First-principles data

Calculations on CF4 phase II (P = 2 GPa) with HSE06+D3 yield an avg. NN distance r_NN of 1.324 Å, a shortest F–neighbor distance in the first coordination shell of 1.323 Å and a distance from F to its farthest first-shell neighbor of 1.324 Å.
Calculations on NbPdSi [P6_3/mmc] with DFT (PBEsol) yield a compression modulus of 206 GPa.
With r²SCAN+D3(BJ), we obtain for Sn5GeAs6 [Cm] a volume of 27.2 Å^3/atom.
Calculations on Ta2WCo [Fm-3m] (constrained to the Ta2WRu lattice) with SevenNet-0 (machine-learned potential) yield a lowest optical phonon frequency at Γ (imaginary shown as negative) of -51.49 cm⁻¹.
With DD-r²SCANH, we obtain for AlSiCN [P3m1] (-2.4% [11-20] uniaxial strain) a calculated smallest direct gap of 5.856 eV.
Calculations on InGaAlBAs2N2 [P1] with DFT (LDA) yield a calculated VBM–CBM gap of 0.00 eV.
With r²SCAN+D3(BJ), we obtain for La3N2 [R-3m] a density of states within about 0.2 eV of the Fermi energy of 0.606 states/eV per atom.
Calculations on CrNi5 [Cmmm] with DFT (r2SCAN) yield a ρ_calc of 8.823 g/cm3, an avg. NN distance r_NN of 2.466 Å, a lattice parameter along the a axis of 3.506 Å, a lattice parameter b of 10.52 Å, a c-axis length of 3.526 Å and a mean bond length between the Ni site and its 12 nearest neighbours of 2.483 Å.